Computed values

an extra Al atom in amorphous LaAlO3, charge +1, mean over cells; r2SCAN+rVV10 on r2SCAN geometries (remark: not checked against measurements; a learned potential made the glass; a saddle is unconfirmed); energy barrier to migrate 10 Å from the most stable site 3.46 eV
interstitial Co in amorphous HfO2, charge state q = 0, arithmetic mean over cells; r²SCAN (remark: not checked against measurements; a learned potential made the glass; a lower path may be missing); energy barrier to migrate 10 Å from the most stable site 1.94 eV
interstitial Pb in amorphous Al2O3, charge state q = +2, arithmetic mean over cells; r2SCAN+rVV10 on r2SCAN geometries (remark: not checked against measurements; a learned potential made the glass; a lower path may be missing); energy barrier to migrate 10 Å from the most stable site 4.58 eV
interstitial Rh in amorphous InGaZnO4, charge state q = +2, arithmetic mean over cells; r2SCAN+rVV10 on r2SCAN geometries (remark: not checked against measurements; a learned potential made the glass; charge or spin leaves the guest in some cells; a lower path may be missing); energy barrier to migrate 10 Å from the most stable site 3.06 eV